nickel indium titanium selenide NiInTiSe3 [P21/m]
functional: r2SCAN
elastic constant (C44): 23.8 GPa
elastic constant (C55): 23.7 GPa
elastic constant (C66): 28.4 GPa
elastic constant (C15): 1.2 GPa
elastic constant (C25): 2.7 GPa
elastic constant (C35): 17.0 GPa

manganese iron aluminum sulfide MnFeAlS4 [P4122]
functional: r2SCAN
elastic constant (C11): 137 GPa
elastic constant (C12): 40.5 GPa
elastic constant (C13): 65.8 GPa
elastic constant (C33): 112 GPa
elastic constant (C44): 47.9 GPa
elastic constant (C66): 22.9 GPa

MnSi4P4 [P1]
functional: r2SCAN
elastic constant (C11): 203 GPa
elastic constant (C12): 50.9 GPa
elastic constant (C13): 81.0 GPa
elastic constant (C22): 233 GPa
elastic constant (C23): 48.1 GPa
elastic constant (C33): 213 GPa

titanium chromium arsenide TiCrAs2 [P-3m1]
functional: r2SCAN
elastic constant (C11): 173 GPa
elastic constant (C12): 64.1 GPa
elastic constant (C13): 76.6 GPa
elastic constant (C33): 181 GPa
elastic constant (C44): 109 GPa
elastic constant (C14): 4.0 GPa

C9H11BrN2O3 [P-1]
functional: r²SCAN+rVV10
elastic constant (C24): -1.3 GPa
elastic constant (C25): -0.6 GPa
elastic constant (C26): 1.6 GPa
elastic constant (C34): -0.8 GPa
elastic constant (C35): 0.0 GPa
elastic constant (C36): 1.4 GPa

Pr5As2O10Cl [C2/m]
functional: r2SCAN
elastic constant (C11): 216 GPa
elastic constant (C12): 84.2 GPa
elastic constant (C13): 69.6 GPa
elastic constant (C22): 180 GPa
elastic constant (C23): 42.1 GPa
elastic constant (C33): 132 GPa

Sc-Zr-In compound Sc2Zr3In3 [Pmmm]
functional: r2SCAN
elastic constant (C44): 67.5 GPa
elastic constant (C55): 67.3 GPa
elastic constant (C66): 43.9 GPa

MgMnTe4 [P21/c]
functional: r²SCAN+rVV10
elastic constant (C11): 79.9 GPa
elastic constant (C12): 27.5 GPa
elastic constant (C13): 27.1 GPa
elastic constant (C22): 80.8 GPa
elastic constant (C23): 26.7 GPa
elastic constant (C33): 80.5 GPa